Simulation summary

## Ba3Pt7B2 (space group R-3m)
DFT (r2SCAN) results
density: 13.44 g/cm³
energy above competing phases: -6 meV/atom
cohesive energy: 5.60 eV/atom
states at Fermi level: 0.21 per eV per atom

## xifengite (Fe₅Si₃)
r2SCAN+rVV10 results
density: 6.66 g/cm³
energy above competing phases: 9 meV/atom
cohesive energy: 5.14 eV/atom
states at Fermi level: 0.56 per eV per atom
measured: density 6.55 g/cm³ (hexagonal)